Simulation summary

| Formula | Case | Method | Remark | Average formation energy per adsorbate at a coverage of 0.7 nm⁻², relative to gas-phase O2 [eV] |
|---|---|---|---|---|
| adlayer of atomic O on Al-terminated D023-ZrAl3(110) | 1.47 nm² cell | r²SCAN+rVV10//rev-vdW-DF2 | not checked against measurements | -4.40 |